Within HISS, a near-interface V_Si in the Hf₀.₅Zr₀.₅O₂/SiO₂/Si(001) gate stack (1.7 Å into the Si from interface 1, the upper (001) face of Si against SiO2, at a site bonded to 4 Si, Fermi level at the VBM of Si, against Si) (remark: one site in one model; the defect moves or rebonds away from this site; not checked against measurements) is found to have a formation energy (charge +2) of 3.21 eV.
A Ga atom (bonded to 6 O; 3.46 Å from the defect) at an O vacancy holding one H (charge +1; as H on metal; the missing O was bonded to 3 Ga; nearest metals Ga at 1.9 Å, Ga at 1.9 Å, Ga at 2.2 Å, Ga at 3.2 Å and Ga at 3.4 Å) in amorphous Ga2O3 was studied in LAK on r2SCAN geometries (remark: such values missed their lab check; a learned potential made the glass), where its quadrupole coupling C_Q of ⁷¹Ga equals -16.0 MHz.
An O atom (bonded to 1 In and 3 Zn; 3.48 Å from the defect) at an O vacancy (charge +2; the missing O was bonded to 1 In, 1 Ga and 1 Zn; nearest metals Zn at 2.5 Å, In at 2.8 Å, Ga at 2.9 Å, Ga at 3.2 Å and Zn at 3.3 Å) in amorphous In-Ga-Zn oxide (In:Ga:Zn = 1:2:1) was studied in r2SCAN meta-GGA (remark: not checked against measurements; a learned potential made the glass; without the cell's charged background, about 0.2 eV higher per unit of positive charge; with the core hole its sign may differ), where its initial-state O 1s binding-energy shift (relative to its element's mean in the defect-free film) equals 0.93 eV and its initial-state O 1s binding-energy shift (relative to the same atom without the defect) equals 0.32 eV.
the reactant complex of the gas-phase protolysis MoCp2Cl2 + N2H4 → Mo(NH2NH)Cp2Cl + HCl (singlet) was studied in ωB97M-V//ωB97X-D3(BJ) (remark: not checked against measurements), where its enthalpy at 298 K relative to the separated reactants equals -36.7 kJ/mol.